Compound  Space group  System  Theory  Intrinsic resistivity at 300 K [uOhm cm]
TiRu₂In  Fm3̄m  -  r2SCAN meta-GGA  37.1
RhCu  P4mm  lattice fixed to that of PtCu  DFT (PBEsol)  20.4
MAX-phase Ti₂GaN  -  lattice fixed to that of Ti₂AlN  r2SCAN meta-GGA  22.4
W₆PtAl  Pm3̄  -  r2SCAN meta-GGA  33.0